DFT results

- Cu (space group Fm-3m), Cl-F pair (Cl on Cu's site and F on Cu's site), 108-site supercell, 2.67 Å apart, on lattice sites 2.53 Å apart, sharing no host neighbours: r2SCAN nearest F–Cu separation 2.06 angstrom, F off-site displacement 0.62 angstrom